m-HfO2, V_Hf[0] center, 24-atom supercell | r2SCAN meta-GGA | net spin moment of the cell 4 μB | largest spin moment on one atom 0.812 μB
tetragonal Mg2AsH (space group #123), Se_As center, 1/8 substitution | PBE+D4 | density of states within about 0.4 eV of the Fermi level 0.065 states/eV per atom
tetragonal CsAgO (space group #139) | SevenNet-l3i5 (machine-learned potential) | energy of formation -0.78 eV per atom
rhombohedral LiNbO3(11-20) slab (space group #161), film thickness 7.6 Å | HSE06@PBE | theoretical smallest direct gap 4.645 eV [experimental value: bulk LiNbO3 (R3c): smallest direct gap = 3.8 eV (single crystal, optical absorption)]
SnGeBi4Te8 (space group Cm) | r2SCAN+D3(BJ) (remark: doubtful: the gap is so narrow that the bands may be inverted) | hole mass (harmonic mean over directions) 0.422 m_e
GaSe, two-dimensional structure | DFT (PBE) | ionization potential 5.82 eV
A15 V3Si (space group #223) | r2SCAN meta-GGA (remark: doubtful) | density of states within about 0.4 eV of the Fermi level 1.102 states/eV per atom
willemite-II Si3N4 (space group I-43d), neutral N interstitial, 28-atom cell | DFT (PBE) | net spin moment of the cell 1 μB | largest spin moment on one atom 0.182 μB
cubic CaMgGe (space group #216) | SevenNet-l3i5 (machine-learned potential) | volume 26.2 Å³ per atom
orthorhombic PtPdNi2 (space group #47) | DFT (PBE) | net moment 0.55 μB per atom
monoclinic ordered Al0.125In0.375Ga0.5Sb (space group #8) | DFT (PBEsol) | density 5.454 g/cm³ | mean distance to the nearest neighbour 2.684 Å | lattice constant a 14.59 Å | lattice constant b 8.844 Å | lattice constant c 10.58 Å | β of the conventional cell 133.6 °
B20 CoSi, Pt_Co center, 1/16 substitution | MS2 (remark: doubtful: it includes the strain energy of another functional's geometry) | substitution energy 0.62 eV